formula & symmetry & functional & remark & result \\
\hline
W5Fe & P4/mmm & MACE-MPA-0 (machine-learned potential) & - & elastic constant C$_{44}$ 108.3 GPa; Poisson's ratio (Voigt–Reuss–Hill average) 0.338; aggregate compressional wave velocity V$_{P}$ 5.208 km s⁻¹; polycrystalline shear wave velocity 2.579 km s⁻¹; θ$_{D}$^el 347.5 K \\
Au1 Cu2 Zn1 & P4/mmm & PET-OMat-S (machine-learned potential) & - & elastic constant C$_{44}$ 56.35 GPa; Poisson's ratio (Voigt–Reuss–Hill average) 0.368; aggregate compressional wave velocity V$_{P}$ 3.901 km s⁻¹; polycrystalline shear wave velocity 1.782 km s⁻¹; θ$_{D}$^el 248.3 K \\
Ge3Si2C & I-4m2 & PET-MAD-S 1.6 (machine-learned potential) & - & elastic constant C$_{44}$ 75.66 GPa; Poisson's ratio (Voigt–Reuss–Hill average) 0.245; empirical Vickers hardness estimate 9.274 GPa; aggregate compressional wave velocity V$_{P}$ 6.435 km s⁻¹; polycrystalline shear wave velocity 3.738 km s⁻¹; θ$_{D}$^el 471.1 K \\
Mg1 Nb2 Ru3 & P4/mmm & hybrid DFT (HSE06) & - & elastic constant C$_{44}$ 95.63 GPa; Poisson's ratio (Voigt–Reuss–Hill average) 0.248; aggregate compressional wave velocity V$_{P}$ 6.060 km s⁻¹; polycrystalline shear wave velocity 3.508 km s⁻¹; θ$_{D}$^el 465.0 K \\
B2 N1 P1 & I$\bar{4}$2d & PET-OMAD-S (machine-learned potential) & - & elastic constant C$_{44}$ 232.7 GPa; Poisson's ratio (Voigt–Reuss–Hill average) 0.159; empirical Vickers hardness estimate 31.00 GPa; aggregate compressional wave velocity V$_{P}$ 12.49 km s⁻¹; polycrystalline shear wave velocity 7.956 km s⁻¹; θ$_{D}$^el 1275 K \\
SrLaPd2 & P4/mmm & PET-MAD-S 1.6 (machine-learned potential) & - & elastic constant C$_{44}$ 11.48 GPa; Poisson's ratio (Voigt–Reuss–Hill average) 0.344; aggregate compressional wave velocity V$_{P}$ 3.219 km s⁻¹; polycrystalline shear wave velocity 1.569 km s⁻¹; θ$_{D}$^el 179.4 K \\
Ba2 Sb2 Sr1 & P$\bar{3}$m1 & PET-OMat-S+D3(BJ) (machine-learned potential) & - & elastic constant C$_{44}$ 14.06 GPa; Poisson's ratio (Voigt–Reuss–Hill average) 0.320; aggregate compressional wave velocity V$_{P}$ 2.981 km s⁻¹; polycrystalline shear wave velocity 1.533 km s⁻¹; θ$_{D}$^el 147.2 K \\
Na2 O4 P1 Tl1 & I$\bar{4}$2m & SevenNet-l3i5+D3(BJ) (machine-learned potential) & - & elastic constant C$_{44}$ 14.03 GPa; Poisson's ratio (Voigt–Reuss–Hill average) 0.352; aggregate compressional wave velocity V$_{P}$ 3.967 km s⁻¹; polycrystalline shear wave velocity 1.894 km s⁻¹; θ$_{D}$^el 259.0 K \\
RbSnP & R3m & PET-MAD-S 1.6 (machine-learned potential) & - & elastic constant C$_{44}$ 25.37 GPa; Poisson's ratio (Voigt–Reuss–Hill average) 0.196; aggregate compressional wave velocity V$_{P}$ 4.023 km s⁻¹; polycrystalline shear wave velocity 2.473 km s⁻¹; θ$_{D}$^el 257.4 K \\
ordered Mg$_{0.25}$Hg$_{0.75}$S$_{0.75}$Se$_{0.25}$ & R3m & DFT (PBEsol) & - & elastic constant C$_{44}$ 13.62 GPa; Poisson's ratio (Voigt–Reuss–Hill average) 0.374; aggregate compressional wave velocity V$_{P}$ 3.444 km s⁻¹; polycrystalline shear wave velocity 1.544 km s⁻¹; θ$_{D}$^el 176.0 K \\
ScGa3N3As & P3m1 & SevenNet-l3i5 (machine-learned potential) & - & elastic constant C$_{44}$ 26.41 GPa; Poisson's ratio (Voigt–Reuss–Hill average) 0.366; aggregate compressional wave velocity V$_{P}$ 5.214 km s⁻¹; polycrystalline shear wave velocity 2.400 km s⁻¹; θ$_{D}$^el 328.3 K \\
NiAu2Zn3 & P4/mmm & SevenNet-0 (machine-learned potential) & doubtful: it relaxed to a cell whose proportions differ from the given one's by over 8% & elastic constant C$_{44}$ 4.20 GPa; Poisson's ratio (Voigt–Reuss–Hill average) 0.475; aggregate compressional wave velocity V$_{P}$ 3.272 km s⁻¹; polycrystalline shear wave velocity 0.715 km s⁻¹; θ$_{D}$^el 98.99 K \\
Al1 Cu1 Hg2 Te4 & I$\bar{4}$ & PET-MAD-S 1.6 (machine-learned potential) & - & elastic constant C$_{44}$ 25.61 GPa; Poisson's ratio (Voigt–Reuss–Hill average) 0.329; aggregate compressional wave velocity V$_{P}$ 3.232 km s⁻¹; polycrystalline shear wave velocity 1.631 km s⁻¹; θ$_{D}$^el 172.9 K \\
Bi1 Nb1 Ru1 & F$\bar{4}$3m & DFT (PBEsol) & - & elastic constant C$_{44}$ 45.94 GPa; Poisson's ratio (Voigt–Reuss–Hill average) 0.357; aggregate compressional wave velocity V$_{P}$ 4.634 km s⁻¹; polycrystalline shear wave velocity 2.183 km s⁻¹; θ$_{D}$^el 268.7 K \\
Au1 Nb1 Sc1 Ti1 & P4mm & PET-OMat-S (machine-learned potential) & - & elastic constant C$_{44}$ 45.36 GPa; Poisson's ratio (Voigt–Reuss–Hill average) 0.379; aggregate compressional wave velocity V$_{P}$ 4.135 km s⁻¹; polycrystalline shear wave velocity 1.826 km s⁻¹; θ$_{D}$^el 231.8 K \\
L21 Co$_{2}$FeSn & - & hybrid DFT (HSE06) & - & elastic constant C$_{44}$ 106.1 GPa; maximum local spin moment 3.361 μ_B; Poisson's ratio (Voigt–Reuss–Hill average) 0.268; aggregate compressional wave velocity V$_{P}$ 5.444 km s⁻¹; polycrystalline shear wave velocity 3.063 km s⁻¹; θ$_{D}$^el 427.2 K \\
Ag1 Cu1 Zn2 & Fm$\bar{3}$m & DFT (PBEsol) & - & elastic constant C$_{44}$ 67.96 GPa; ħω_p (directional average) 9.594 eV; bulk resistivity × MFP, directional mean 7.608 10⁻¹⁶ Ω m²; Poisson's ratio (Voigt–Reuss–Hill average) 0.409 \\
ZnAl2SnN4 & I-42m & PET-MAD-S 1.6 (machine-learned potential) & - & elastic constant C$_{44}$ 146.6 GPa; Poisson's ratio (Voigt–Reuss–Hill average) 0.262; aggregate compressional wave velocity V$_{P}$ 7.755 km s⁻¹; polycrystalline shear wave velocity 4.403 km s⁻¹; θ$_{D}$^el 639.4 K \\
As1 Ge2 Ti3 Zr3 & P$\bar{6}$2m & MACE-MPA-0 (machine-learned potential) & - & elastic constant C$_{44}$ 109.9 GPa; Poisson's ratio (Voigt–Reuss–Hill average) 0.258; aggregate compressional wave velocity V$_{P}$ 6.281 km s⁻¹; polycrystalline shear wave velocity 3.587 km s⁻¹; θ$_{D}$^el 454.3 K \\
Ag1 Cu1 S4 Sc2 & I$\bar{4}$2m & SevenNet-l3i5 (machine-learned potential) & - & elastic constant C$_{44}$ 15.10 GPa; Poisson's ratio (Voigt–Reuss–Hill average) 0.399; aggregate compressional wave velocity V$_{P}$ 4.684 km s⁻¹; polycrystalline shear wave velocity 1.922 km s⁻¹; θ$_{D}$^el 227.7 K \\
Mg2 Se5 Te1 Zn4 & P3m1 & PET-OMat-S (machine-learned potential) & - & elastic constant C$_{44}$ 15.84 GPa; Poisson's ratio (Voigt–Reuss–Hill average) 0.320; aggregate compressional wave velocity V$_{P}$ 4.094 km s⁻¹; polycrystalline shear wave velocity 2.108 km s⁻¹; θ$_{D}$^el 237.9 K \\
Mo2 Ta5 & I4/mmm & PET-OMAD-S (machine-learned potential) & - & elastic constant C$_{44}$ 39.29 GPa; Poisson's ratio (Voigt–Reuss–Hill average) 0.394; aggregate compressional wave velocity V$_{P}$ 4.070 km s⁻¹; polycrystalline shear wave velocity 1.700 km s⁻¹; θ$_{D}$^el 223.2 K \\
In2ScAlO6 & R-3 & PET-OMat-S (machine-learned potential) & - & elastic constant C$_{44}$ 67.49 GPa; Poisson's ratio (Voigt–Reuss–Hill average) 0.262; aggregate compressional wave velocity V$_{P}$ 6.649 km s⁻¹; polycrystalline shear wave velocity 3.777 km s⁻¹; θ$_{D}$^el 552.8 K \\
Sn3P4 & P-43m & DFT (r2SCAN) & - & elastic constant C$_{44}$ 42.00 GPa; Poisson's ratio (Voigt–Reuss–Hill average) 0.228; aggregate compressional wave velocity V$_{P}$ 4.489 km s⁻¹; polycrystalline shear wave velocity 2.665 km s⁻¹; θ$_{D}$^el 299.5 K \\
Al1 Ga1 S4 Sr1 & P4/nbm & PET-OMAD-S (machine-learned potential) & - & elastic constant C$_{44}$ 20.32 GPa; Poisson's ratio (Voigt–Reuss–Hill average) 0.253; aggregate compressional wave velocity V$_{P}$ 4.576 km s⁻¹; polycrystalline shear wave velocity 2.632 km s⁻¹; θ$_{D}$^el 306.5 K \\
Al2 Ca1 Si2 & P4/nmm & PET-OMat-S (machine-learned potential) & - & elastic constant C$_{44}$ 16.83 GPa; Poisson's ratio (Voigt–Reuss–Hill average) 0.431 \\
Bi1 Cs2 F6 & P$\bar{3}$m1 & SevenNet-0 (machine-learned potential) & - & elastic constant C$_{44}$ 6.82 GPa; Poisson's ratio (Voigt–Reuss–Hill average) 0.292; aggregate compressional wave velocity V$_{P}$ 2.294 km s⁻¹; polycrystalline shear wave velocity 1.243 km s⁻¹; θ$_{D}$^el 146.8 K \\
As2 C1 N1 Ti4 & P$\bar{3}$m1 & PET-OMAD-S (machine-learned potential) & - & elastic constant C$_{44}$ 151.9 GPa; Poisson's ratio (Voigt–Reuss–Hill average) 0.271; aggregate compressional wave velocity V$_{P}$ 7.093 km s⁻¹; polycrystalline shear wave velocity 3.976 km s⁻¹; θ$_{D}$^el 564.4 K \\
Ga1 Mg2 & P4/nmm & MACE-MPA-0 (machine-learned potential) & - & elastic constant C$_{44}$ 16.29 GPa; Poisson's ratio (Voigt–Reuss–Hill average) 0.371 \\
Co1 Ge1 Hf1 & P4/nmm & MACE-MPA-0 (machine-learned potential) & - & elastic constant C$_{44}$ 66.06 GPa; Poisson's ratio (Voigt–Reuss–Hill average) 0.294; aggregate compressional wave velocity V$_{P}$ 4.846 km s⁻¹; polycrystalline shear wave velocity 2.619 km s⁻¹; θ$_{D}$^el 348.5 K \\
Al1 In1 Y1 & P6$_{3}$/mmc & MACE-MPA-0 (machine-learned potential) & - & elastic constant C$_{44}$ 51.69 GPa; Poisson's ratio (Voigt–Reuss–Hill average) 0.210; aggregate compressional wave velocity V$_{P}$ 4.458 km s⁻¹; polycrystalline shear wave velocity 2.702 km s⁻¹; θ$_{D}$^el 309.9 K \\
Mg1 O6 W1 Zn2 & R3 & PET-OMat-S (machine-learned potential) & - & elastic constant C$_{44}$ 61.15 GPa; Poisson's ratio (Voigt–Reuss–Hill average) 0.291; aggregate compressional wave velocity V$_{P}$ 6.036 km s⁻¹; polycrystalline shear wave velocity 3.276 km s⁻¹; θ$_{D}$^el 486.9 K \\